HSE06 (partly with r2SCAN force constants) + T-matrix and Boltzmann transport run on 3C-SiC (space group F-43m), Mn on C's site, charge +1, 2 unpaired electrons, Mn relaxed off the site, like an interstitial beside a vacancy, no free-carrier scattering, 1e20 defects/cm³ (remark: the same calculation in r2SCAN missed its lab check on dopants that give free carriers; leaves out scattering by the defect's spin or reorientation; may not be converged in the phonon mesh; from a small supercell, whose images affect the defect strongly) finished: lattice thermal conductivity at 300 K (with only the defect's mass change) = 289 W/(m K)